DFT results

crystal  case  functional  remark  activation energy E$_a$ (reference: reactants adsorbed separately) [eV]
the reaction Ru(CH2CHCH2)2(cod)* + O* → Ru(CH2CHCH2)(CH2CHCH)(cod)* + OH* on Ru(0001) precovered with 7.5 O per nm²  1.59 nm² cell, cod: 1,5-cyclooctadiene  r2SCAN+rVV10//rev-vdW-DF2  the same calculation in rev-vdW-DF2 missed its lab check on clean surfaces' barriers  1.55